Computed values

## Ge4Sn [C2/m]
DFT (PBE) results
formation energy: 0.03 eV atom⁻¹

## La2ZnSnO6 [R-3]
SevenNet-l3i5 (machine-learned potential) results
volume: 13.5 Å³/atom

## MgGePb2N4 [No. 82]
PET-MAD-S 1.6 (machine-learned potential) results
formation energy: 0.11 eV atom⁻¹

## Zr4O7S [No. 25]
DFT (r2SCAN) results
remark: doubtful: it includes the strain energy of another functional's geometry
formation energy: -3.38 eV atom⁻¹

## InS, sheet
DFT (PBEsol) results
mean 2D Young's modulus: 56.98 N/m

## MgAl2ZrO6 [No. 155]
MACE-MPA-0+D3(BJ) (machine-learned potential) results
volume: 9.5 Å³/atom

## stannite Cu2CdSnS4, (001) in-plane biaxial strain of -1.2%
PBE+D3 results
E_strain: 1.335 meV per atom
⟨σ_∥⟩ (tension positive): -0.869 GPa

## SiGe [No. 164], (11-20) in-plane biaxial strain of +0.8%
PET-OMat-S (machine-learned potential) results
volume: 22.2 Å³/atom

## CsCu3S2 [No. 164], uniaxial strain ε = -4.5% along [1-100]
PBE+D3+SOC results
hole eff. mass (directional harmonic avg.): 0.705 m0

## HfS2, sheet, +1.5% biaxial strain in its plane
MS2 results
remark: without LO-TO splitting
top zone-centre optical mode: 321 cm⁻¹

## CuGaSTe [No. 5]
DFT (PBEsol) results
a: 7.990 angstrom
lattice parameter b: 11.26 angstrom
unit-cell parameter c: 5.630 angstrom
mass density: 5.414 g/cc
⟨d_NN⟩: 2.379 angstrom

## TlNaH2O2 [No. 6]
MACE-MPA-0 (machine-learned potential) results
remark: doubtful: it relaxed to a cell whose proportions differ from the given one's by over 8%
lowest optical-branch frequency at the BZ center (negative for an imaginary mode): 61.35 cm⁻¹